| compound | space group | functional | result |
|---|---|---|---|
| tetragonal PtFe$_{2}$Cr | I$\bar{4}$m2, tetragonal | r2SCAN | shortest Cr–Fe distance 2.64 angstrom; shortest Fe–Pt distance 2.64 angstrom |
| cubic BiK$_{2}$Rb | Fm$\bar{3}$m, cubic | r²SCAN+rVV10 | shortest K–Bi distance 3.72 angstrom; shortest Rb–K distance 3.72 angstrom |
| PdPtSb2 | P-3m1 | r2SCAN | shortest Pt–Sb distance 2.74 angstrom; shortest Pd–Sb distance 2.79 angstrom |
| triclinic C$_{3}$H$_{20}$Cl$_{2}$N$_{2}$O$_{5}$Pt | P$\bar{1}$, triclinic | r²SCAN+rVV10 | shortest H–O distance 0.97 angstrom; shortest N–H distance 1.03 angstrom; shortest H–C distance 1.09 angstrom; shortest Pt–O distance 2.00 angstrom; shortest Pt–Cl distance 2.32 angstrom |
| monoclinic Zn$_{2}$IrBa$_{8}$ | C2/m, monoclinic | r²SCAN+rVV10 | Zn–Zn nearest-neighbor distance 2.74 angstrom; shortest Ba–Ir distance 2.99 angstrom; shortest Ba–Zn distance 3.36 angstrom |
| monoclinic PdMg$_{3}$Sr | P2$_{1}$/m, monoclinic | r2SCAN | shortest Mg–Pd distance 2.71 angstrom; shortest Sr–Pd distance 3.10 angstrom |
| monoclinic Ge$_{2}$OF$_{2}$ | C2/m, monoclinic | r²SCAN+rVV10 | shortest Ge–O distance 1.90 angstrom; shortest Ge–F distance 1.91 angstrom |
| cubic Zn$_{3}$RbCs$_{4}$F$_{12}$ | Im$\bar{3}$m, cubic | r2SCAN | shortest Zn–F distance 1.84 angstrom; shortest Rb–F distance 2.57 angstrom; shortest Cs–F distance 3.12 angstrom |